Computed values

[r2SCAN] tetragonal YZr2Ti2 in No. 127: nearest-neighbour spacing d(Ti–Ti) = 2.82 Å, nearest-neighbour bond length d(Zr–Ti) = 2.95 Å, nearest-neighbour bond length d(Y–Ti) = 3.26 Å
[r2SCAN+rVV10] monoclinic C12H16Br2CuN4O4 in No. 14: nearest-neighbour bond length d(H–O) = 0.97 Å, nearest-neighbour bond length d(N–H) = 1.02 Å, nearest-neighbour bond length d(H–C) = 1.08 Å, nearest-neighbour bond length d(C–O) = 1.26 Å, nearest-neighbour bond length d(N–C) = 1.32 Å, nearest-neighbour bond length d(N–Cu) = 1.95 Å
[r2SCAN] monoclinic KSmP4O12 in No. 15: nearest-neighbour bond length d(P–O) = 1.48 Å, nearest-neighbour bond length d(Sm–O) = 2.39 Å, nearest-neighbour bond length d(K–O) = 2.75 Å
[r2SCAN+U] monoclinic KFe3(CO3)4 in No. 5: nearest-neighbour bond length d(C–O) = 1.25 Å, nearest-neighbour bond length d(Fe–O) = 1.96 Å, nearest-neighbour bond length d(K–O) = 2.57 Å
[r2SCAN] cubic LiSr2OsO6 in No. 225: nearest-neighbour bond length d(Os–O) = 1.88 Å, nearest-neighbour bond length d(Li–O) = 2.04 Å, nearest-neighbour bond length d(Sr–O) = 2.77 Å
[r2SCAN] orthorhombic Sr6Au2P in No. 58: nearest-neighbour bond length d(Sr–P) = 3.01 Å, nearest-neighbour bond length d(Sr–Au) = 3.13 Å
[r2SCAN] YMgNi in P-62m: nearest-neighbour bond length d(Mg–Ni) = 2.63 Å, nearest-neighbour bond length d(Y–Ni) = 2.94 Å
[r2SCAN] tetragonal Y6ZnAl in No. 139: nearest-neighbour bond length d(Y–Al) = 3.12 Å, nearest-neighbour bond length d(Y–Zn) = 3.12 Å, nearest-neighbour spacing d(Y–Y) = 3.57 Å
[r2SCAN] tetragonal Gd2MgGe2 in No. 127: nearest-neighbour spacing d(Ge–Ge) = 2.53 Å, nearest-neighbour bond length d(Mg–Ge) = 2.90 Å, nearest-neighbour bond length d(Gd–Ge) = 2.99 Å
[r2SCAN] tetragonal ZrNiSiP in No. 129: nearest-neighbour bond length d(Ni–P) = 2.27 Å, nearest-neighbour spacing d(Si–Si) = 2.53 Å, nearest-neighbour bond length d(Zr–P) = 2.72 Å
[r2SCAN+rVV10] monoclinic BaLaSb2S6 in No. 14: nearest-neighbour spacing d(S–S) = 2.12 Å, nearest-neighbour bond length d(Sb–S) = 2.46 Å, nearest-neighbour bond length d(La–S) = 2.93 Å, nearest-neighbour bond length d(Ba–S) = 3.15 Å
[r2SCAN+rVV10] monoclinic CaAg2NpCl8 in No. 10: nearest-neighbour bond length d(Np–Cl) = 2.60 Å, nearest-neighbour bond length d(Ag–Cl) = 2.62 Å, nearest-neighbour bond length d(Ca–Cl) = 2.63 Å
[r2SCAN] hexagonal CaAl5 in No. 191: nearest-neighbour spacing d(Al–Al) = 2.71 Å, nearest-neighbour bond length d(Ca–Al) = 3.23 Å
[r2SCAN] EuZn2Si2O7 in Cmcm: nearest-neighbour bond length d(Si–O) = 1.61 Å, nearest-neighbour bond length d(Zn–O) = 1.94 Å, nearest-neighbour bond length d(Eu–O) = 2.50 Å
[r2SCAN] Y2Ir3Al5 in Cmc21: nearest-neighbour bond length d(Ir–Al) = 2.51 Å, nearest-neighbour bond length d(Y–Ir) = 2.73 Å
[r2SCAN] orthorhombic V13Rh3 in No. 38: nearest-neighbour bond length d(V–Rh) = 2.51 Å, nearest-neighbour spacing d(V–V) = 2.51 Å